DFT results

| formula | theory | shortest nearest-neighbour distance across the interface [Å] | potential step due to the interface dipole [eV] |
|---|---|---|---|
| I4/mmm TiAl3(112) on I4/mmm CaO2(001) | r2SCAN+rVV10 | 1.79 | 1.14 |
| cubic ScAl3(110) deposited on defect chalcopyrite ZnAl2Te4(100) | r2SCAN+rVV10 | 2.55 | -1.56 |
| I4/mcm CuAl2(211) on R-3m KDyS2(10-14) | r2SCAN+rVV10 | 2.34 | 1.53 |
| TiSi2(111) (Fddd) deposited on cubic InSb(110) | r2SCAN+rVV10 | 2.56 | 0.34 |
| bcc Cr(100) deposited on cubic Y2O3(110) | r2SCAN+rVV10 | 1.98 | 2.41 |
| fcc Th(110) deposited on hexagonal CdSe(11-20) | r2SCAN+rVV10 | 2.94 | -1.26 |
| Cmcm SrSn(111) on P-4m2 CdZnTe2(100) [zincblende (110)] | r2SCAN+rVV10 | 2.79 | -1.29 |
| P42/mnm IrO2(110) on R-3 In6WO12(12-3-1) | r2SCAN+rVV10 | 1.98 | 0.71 |
| fcc Al(111) deposited on orthorhombic PdF4(100) | r2SCAN+rVV10 | 1.70 | -6.44 |
| hexagonal Pd2Si(0001) deposited on cubic BP(111)B | r2SCAN+rVV10 | 2.16 | -0.79 |
| C2/c Cu6Sn5(110) on R-3m Ca2PI(10-11) | r2SCAN+rVV10 | 2.26 | 1.15 |
| NiAs-type RhTe(10-10) deposited on cubic CdS(110) | r2SCAN+rVV10 | 2.53 | -0.06 |
| Fm-3m YH2(110) on Fm-3m RbF(100) | r2SCAN+rVV10 | 2.27 | 1.91 |
| hexagonal Ti(0001) deposited on rhombohedral B6P(0001) | r2SCAN+rVV10 | 2.32 | -0.23 |
| hexagonal Ti2AlC(0001) deposited on tetragonal Cu2ZnSiTe4(103) | r2SCAN+rVV10 | 2.60 | -0.04 |
| orthorhombic CaAg(001) deposited on tetragonal CuInSe2(110) | r2SCAN+rVV10 | 2.62 | -1.53 |